Simulation summary

Calculations on Sn3AgAu4Sr2 in P-4m2 (+2% (001) biaxial strain) with DFT (r2SCAN) yield an a of 4.825 angstrom, a cell parameter along the c axis of 10.74 angstrom, a ρ_calc of 9.479 g/cm³, an average nearest-neighbor distance of 2.885 angstrom, a shortest Ag–X distance (X in the first shell) of 2.755 angstrom and a first-shell Ag bond distance (max.) of 2.755 angstrom.